amorphous ternary oxide containing gallium and zinc in a mole ratio of 2 to 1, Ga atom (bonded to 5 O; to 4 O without the defect; 2.40 Å from the defect) at interstitial H (charge -1; as a hydroxyl; nearest metals Ga at 2.4 Å, Zn at 2.7 Å, Ga at 2.7 Å, Ga at 3.0 Å and Zn at 3.1 Å); HSE06 on r2SCAN geometries (remark: such values missed their lab check; a learned potential made the glass; metals trap two of the electrons; the sign means little, as η is near 1); quadrupole interaction constant C_Q of the ⁷¹Ga nucleus 15.4 MHz
a bilayer of GaSe-type GaInS2 (S-Ga-In-S from the bottom) on ZrS2 sliding from AbC AccA to AbC BaaB stacking, sites lettered from the bottom, anions in capitals, strained to a common lattice; DFT-LDA (remark: not checked against measurements); in-plane lattice parameter a 3.634 Å; change in the electrostatic potential step (top vacuum minus bottom vacuum) -75.4 mV; magnitude of ΔP_2D/2 on switching (out-of-plane dipole per unit area) 0.334 pC/m; sliding energy barrier per cell from AbC AccA stacking 23.66 meV per unit cell; interlayer sliding barrier per unit area leaving AbC AccA stacking 2.069 meV/Å^2; ΔE_slide out of AbC BaaB stacking 5.37 meV per unit cell
amorphous form of Ga₂O₃, Ga atom (bonded to 4 O at 1.82 to 1.87 Å), pristine structure from quench run 6; r2SCAN with semicore states (remark: such values missed their lab check; a learned potential made the glass); quadrupole interaction constant C_Q of the ⁷¹Ga nucleus 10.0 MHz
the reaction CH3CH2I* → C2H5* + I* on Ru(0001) precovered with 1.9 (Cp) per nm², 1.59 nm² cell; RPBE//rev-vdW-DF2 (remark: any barrier to entering the layer is left out; further bonds break past the saddle); transition-state energy referenced to the vapor-phase reactant 0.05 eV
monoclinic hafnium oxide, complex formed by a strontium dopant on a hafnium site and a fluorine dopant on an oxygen site (Sr_{Hf}–F_{O}), charge 0, spin 1/2, on the O site with 3 Hf at a mean 2.08 Å, about C1 symmetry, nucleus: Hf with 7 O at 1.97 to 2.32 Å, 2.1 Å from the atom with the most spin; HSE06 hybrid DFT (remark: this charge is never the stable one); integrated spin magnetization in the atom's Voronoi volume -0.013 electrons; Ns↑ − Ns↓ in the atom's PAW sphere -0.001 electrons; Nd↑ − Nd↓ in the atom's PAW sphere -0.012 electrons
second TS in the Ga-N bond-breaking reaction of the GaN model cluster Ga(NH₂)₂(NH₃)-NHGa(NH₂)₂(NH₃) with HF₂⁻(aq), 3 further explicit waters, etchant at 1 mol/L, a path on which the metal first binds the new group; at this point: Ga-N breaks; ωB97M-V/SMD//B3LYP-D4; bond order (Wiberg) of the Ga–N linkage to the departing fragment 0.12; q_IAO(central Ga) 1.22 e; IAO-derived partial atomic charge on the N being displaced -0.99 e
layered hexagonal (held flat) AlN with Mg on 25% of the cation sites and Zr on 25% of the cation sites, with the dopants filling adjacent basal planes in turn, σ = 0, Al₂₄Mg₁₂Zr₁₂N₄₈ supercell; HSE06 on r2SCAN+rVV10 geometries (remark: not checked against measurements); valence-band maximum relative to that of the wurtzite phase, aligned at the anions -0.14 eV; ΔCBM vs. wurtzite, anion alignment -0.12 eV
clean (2×2)-reconstructed InAs(111)B surface, reaction Al(CH3)3(g) → Al(CH3)2* + CH3* (dissociative adsorption) at two atoms of one trimer (bare As and bare As), 1.92 nm² slab cell; ωB97M-V//r2SCAN+rVV10 (remark: not checked against measurements); energy of adsorption before reaction, with negative values for bound states -0.74 eV; reaction energy at the most stable site found, from separated reactants to product -1.08 eV
4H-SiC in P63mc, Ti on Si's site next to interstitial H, on the quasi-cubic site of Si, net spin 0 μB at charge +1 and 1 μB at charge 0; HISS (remark: one charge is never the lowest (negative U); other motions may carry the capture; one vibration describes it poorly; such barriers missed their lab check, and real ones can be far lower); Eb (Marcus), hole capture, q = 0 0.78 eV
excess Ta atom in non-crystalline Ni₅₅W₄₅, relaxation started from the biggest holes in the network, averaged over sites; r2SCAN meta-GGA (remark: a learned potential made the glass); QB(Ta) at the TS of the lowest-Ea hop 0.98 e; Bader volume of Ta at the transition state of the easiest hop 14.1 Å3; magnetic moment of Ta at the saddle point of the jump with the lowest migration barrier 0 μ_B; minimum Ta–neighbour separation at the saddle point of the most facile hop 2.44 Å
the reaction IrCp(CO)* → Ir(CO)* + (Cp)* on Ir(100); RPBE//rev-vdW-DF2 (remark: an adsorbate's ring lies on the surface, and has nearly left its metal); transition-state energy relative to the adsorbed reactant 0.90 eV
reaction Pt(CH2CHCH2)2* + H* → Pt(CH2CHCH2)* + CH3CHCH2* on Si-terminated PtSi(011) (axes b < a < c) precovered with 2.5 H per nm², simulation cell of 1.58 nm² in the surface plane; harmonic transition-state theory on rev-vdW-DF2 (remark: this method missed its lab check on clean surfaces' barriers; the barrier may be too low, as DFT didn't follow the whole path; DFT didn't follow the whole path; may be too fast, as any rise to the separated fragments isn't counted); log10 of the forward reaction rate per site in s⁻¹ at unit coverages and 200 °C -4.9; log10 of the forward reaction rate per site in s⁻¹ at unit coverages and 300 °C -1.7; log10 of the forward reaction rate per site in s⁻¹ at unit coverages and 400 °C 0.5
low-cristobalite SiO₂(101) (single-silanol coverage: 4.9 nm⁻²), loss peak (mostly the O-H stretch of weakly hydrogen-bonded OH bonded to Si; the lower in wavenumber of 2 such) in the infrared difference spectrum (after less before, reacting groups only, field normal to the surface, 20 cm-1 line width) of the step O-H* + SiPh(OMe)3 → O-SiPh(OMe)2* + MeOH, lateral cell size 1.6 nm²; r2SCAN+rVV10 (remark: not checked against measurements; the product may have lower forms); lost infrared intensity, normalised to one cell and quoted for a single line of matching height 37 km/mol
an extra N atom in amorphous Ru70Ta30, in one cell, at the highest saddle of the easiest endless path, with nearby atoms Ru 1.94, Ru 2.00, Ru 2.00, Ta 2.27, Ta 2.46, Ta 2.60 Å away, without zero-point energy; r2SCAN meta-GGA (remark: not checked against measurements; for H in metallic glasses such barriers are mostly above the measured ones; a learned potential made the glass); Ea for permeation from N₂(g) per atom 0.65 eV; energy barrier to diffusion E_diff 1.82 eV
wurtzite gallium nitride, complex formed by a manganese dopant on a gallium site and a magnesium dopant on a gallium site (Mn_{Ga}–Mg_{Ga}), charge 0, spin 3/2, about Cs symmetry, nucleus: Ga with 4 N at 1.90 to 2.01 Å, 3.23 Å from the atom with the most spin, mean of 2 alike; HSE06 hybrid DFT (remark: the isotropic part lacks core polarization); ⁶⁹Ga principal hyperfine coupling constant (smallest in magnitude) 24.0 MHz; gallium-69 hyperfine parameter along the principal axis of second-strongest coupling 24.4 MHz; gallium-69 hyperfine parameter along the principal axis of strongest coupling 28.7 MHz
amorphous phase of In-Ga-Zn-O with 3:1:1 cation stoichiometry, O atom (bonded to 3 In and 1 Ga; 3.17 Å from the defect) at an O vacancy holding two H (charge 0; as two H on metals; the missing O was bonded to 4 In; nearest metals In at 2.1 Å, In at 2.2 Å, In at 2.4 Å, In at 2.6 Å and In at 3.8 Å); r2SCAN meta-GGA (remark: not checked against measurements; a learned potential made the glass; the structure isn't a minimum in HSE06; with the core hole its sign may differ); initial-state O 1s core-level shift (CLS) from the mean O binding energy in the defect-free film 0.56 eV; defect-induced initial-state shift in the O 1s binding energy of the same atom 0.01 eV
sulfur diffusion along the CSL heterointerface of Ru(0001) and Ti-terminated TiN(111), 16:13 supercell match, relative rotation 13.9°, with the strain (0.3% and 0.3%) applied to TiN; RPBE (remark: the same calculation in r2SCAN missed its lab check; an idealized interface); E_seg relative to the most stable bulk Ru site (negative = bound) -1.72 eV
gaseous AlHMe2, name: hydridodimethylaluminium (DMAH); binary-encounter-Bethe (BEB) theory on G0W0 levels//ωB97X-D3(BJ) (remark: not checked against measurements); rate coefficient for ionization by electron impact (Maxwell–Boltzmann distribution, k_BT_e = 2 eV) 2.5e-16 m³/s; rate coefficient for ionization by electron impact (Maxwell–Boltzmann distribution, k_BT_e = 3 eV) 2.2e-15 m³/s; rate coefficient for ionization by electron impact (Maxwell–Boltzmann distribution, k_BT_e = 5 eV) 1.5e-14 m³/s; rate coefficient for ionization by electron impact (Maxwell–Boltzmann distribution, k_BT_e = 10 eV) 7.7e-14 m³/s
regular Si-Si bond with added H and OH near the interface of Si4O5N2 on Si(001), in the silicon, 1.0 Å away from interface 1; HSE06 hybrid DFT (remark: one site in one model; a lower structure may be missing; not checked against measurements); binding energy (positive if bound) relative to a free H atom and a free OH radical (charge 0 before and after) 5.80 eV; binding energy (positive if bound) relative to a free H atom and a free OH radical (Fermi level at the VBM of Si) 5.80 eV; binding energy (positive if bound) relative to a free H atom and a free OH radical (Fermi level at mid-gap of Si) 5.80 eV; binding energy (positive if bound) relative to a free H atom and a free OH radical (Fermi level at the CBM of Si) 5.80 eV
amorphous ternary oxide containing indium and gallium in a mole ratio of 1 to 2, In atom (bonded to 6 O; 3.57 Å from the defect) at interstitial H (charge -1; as H on metal; nearest metals Ga at 1.6 Å, In at 1.9 Å, Ga at 2.9 Å, Ga at 3.3 Å and In at 3.6 Å); HSE06 on r2SCAN geometries (remark: such values missed their lab check, which had only other elements; a learned potential made the glass; usually not the lowest form at this charge); quadrupole coupling constant C_Q of ¹¹⁵In -189 MHz
zinc-blende indium phosphide, complex formed by a phosphorus vacancy and a beryllium dopant on an indium site (V_{P}–Be_{In}), charge 0, Cs symmetry, local vibrational mode: the 5th highest of 9, mostly of atoms other than the defect's Be, in a phonon gap; r2SCAN meta-GGA (remark: its lab check passed, but had no case like this); wave number within the harmonic approximation 283 cm-1
Rh(CH2CHCH2)(CO)2 adsorbed on Rh(111) precovered with 6.0 NH per nm², 1.01 nm² cell; rev-vdW-DF2 (remark: the layer rearranges into a higher form than its reference, and a lower one may exist); shortest Rh(adsorbate)–Rh(surface) bond length 2.62 Å; shortest C–Rh bond length between adsorbate and surface 1.94 Å; longest Rh-C bond length in the adsorbate 2.19 Å; d_max(C-C) within the adsorbate 1.42 Å; adsorbate C–O bond length 1.19 Å
the gas-phase abstraction Co(EtCp)2 + OH → Co(cyclo[C(CH2CH2)CHCHCHCH])(EtCp) + H2O; ωB97X-D3(BJ); ΔS‡(298 K, 1 bar) from separated reactants on the triplet surface -133.1 J/(mol K); vibrational zero-point energy of the triplet transition state relative to that of the isolated reactants -6.5 kJ/mol
(1̄11)-oriented monoclinic ZrO₂ after surface hydroxylation (4.5 × 10¹⁴ OH/cm² in bridging sites), surface Zr atom (bonded to 6 O, and to N of the adsorbate; 1.5 Å below the adsorbate-free surface's top heavy atom; one of 2 alike) beside the adsorbed product of the step O-H* + Ti(NMe2)4 → O-Ti(NMe2)3* + HNMe2, adsorption density 0.75 nm⁻²; r2SCAN ΔSCF on r2SCAN+rVV10 geometries (remark: its lab check passed, but had no case like this; its calibration, in a metal, may not carry over; the product may have lower forms; less sure for a transition metal in a compound); Zr 3d5/2 core ionization energy (relative to the vacuum level of the surface with no adsorbate, calibrated using one experimental peak) 185.99 eV